First-principles data

Within HSEsol, K3SmSb2 (space group Ibam, no. 72) (remark: 4f levels left out) is found to have a calculated minimum direct band gap of 1.77 eV and a calculated energy gap including spin-orbit interaction of 1.67 eV.